Simulation summary

compound; symmetry; case; functional; remark; result; experimental value
VOCl; -; ultrathin sheet, -1% biaxial strain in its plane; DFT-PBEsol; -; electron work function 5.13 eV; -
tetragonal Mn2OSe; P-4m2, tetragonal; -; DFT-PBEsol; -; ΔHf -0.89 eV atom⁻¹; -
Ag; -; -; rev-vdW-DF2; -; "D(E) averaged from about 0.2 eV below to about 0.2 eV above EF 0.268 states/eV per atom; average Fermi velocity 14.12 10⁵ m/s"; -
monoclinic NbW4Ge3Si7; Cm, monoclinic; -; DFT-PBE; -; D(E) averaged from about 0.4 eV below to about 0.4 eV above EF 0.245 states/eV per atom; -
orthorhombic AlB3N4; Pmm2, orthorhombic; at 3 GPa; rev-vdW-DF2; -; "unit-cell parameter a 2.621 Å; b lattice parameter 5.900 Å; cell parameter along the c axis 9.367 Å; mass density 2.647 g cm⁻³; average nearest-neighbor distance 1.478 Å; shortest B nearest-neighbour distance 1.414 Å"; -
NbWSe4; -; ultrathin sheet; rev-vdW-DF2; -; electron work function 5.56 eV; -
chalcopyrite CuAlSe2; -; +3% biaxial strain in the (001) plane; PBE+D3; -; calculated direct band gap 0.842 eV; unstrained CuAlSe2 (I-42d): band gap 2.72 eV (298 K, direct)
hexagonal Sc2Co12P7; P-6, hexagonal; -; DFT-PBE; -; ΔHf -0.82 eV atom⁻¹; -
hexagonal CrSi2; -; +2.4% uniaxial strain along [0001]; GW (G0W0@PBE); -; calculated direct band gap 0.793 eV; unstrained CrSi2 (P6222): smallest direct gap 0.67 eV (optical absorption)
monoclinic InAlO3; C2/m, monoclinic; -; SevenNet-0 (machine-learned potential); -; ΔHf -2.21 eV atom⁻¹; -
hexagonal ordered Rb0.5Li0.5Te; P63/mmc, hexagonal; at 1.5 GPa; optB88-vdW; -; average volume per atom 34.9 Å3/atom; -
LaYLu2O6; Pm; -; revPBE; -; hole effective mass (harmonic mean over directions) 1.110 m0; -
trigonal ordered Ge0.25Si0.75; P3m1, trigonal; -; DFT-PBE; -; lowest zone-center optical phonon frequency (negative if imaginary) 87.68 1/cm; -
trigonal Sn4C3Ge; P3m1, trigonal; +2% uniaxial strain along [1-100], other dimensions held; DFT (LDA); -; D(E) averaged from about 0.2 eV below to about 0.2 eV above EF 0.217 states/eV per atom; -
tetragonal Ti2CO2; I-4m2, tetragonal; -1.2% biaxial strain in the (110) plane; PET-OMat-S+D3(BJ) (machine-learned potential); -; "E(ε) − E(0) 1.470 meV/atom; average of the two in-plane principal stresses (tension taken as positive) -1.628 GPa"; -
rhombohedral Sb2STe2; R3m, rhombohedral; at 6 GPa; r²SCAN+rVV10; -; average volume per atom 26.4 Å3/atom; -
orthorhombic MnP; Pnma, orthorhombic; on the lattice of MnAs; revPBE; doubtful; magnetic moment per atom 1.73 μB/atom; unstrained MnP (Pnma): saturation moment per atom 0.65 μB (saturation moment per Mn atom)
orthorhombic ordered Ga0.5Al0.5As; Ima2, orthorhombic; -; DFT-PBE; doubtful: it includes the strain energy of another functional's geometry; ΔHf -0.41 eV atom⁻¹; -
tetragonal Ca2SnVO6; P4/mmm, tetragonal; -; DFT-PBEsol; -; average volume per atom 11.9 Å3/atom; -
Mo4SSeTe6; -; sheet; DFT (LDA); doubtful; electron work function 4.97 eV; -
GaAlNP; R3m; at 6 GPa; DFT-PBE; -; average volume per atom 15.1 Å3/atom; -
rhombohedral PtCu4; R-3m, rhombohedral; +0.5% biaxial strain in the (0001) plane; DFT-PBEsol; -; "D(E) averaged from about 0.2 eV below to about 0.2 eV above EF 0.337 states/eV per atom; E(ε) − E(0) 0.652 meV/atom; average of the two in-plane principal stresses (tension taken as positive) 1.773 GPa"; -
ReNb3S4Se4; P3m1; -; DFT (LDA); -; calculated bandgap energy 0.00 eV; -
monoclinic PbMg5S3Se3; Cm, monoclinic; -; HSE06@PBE; -; calculated bandgap energy 2.87 eV; -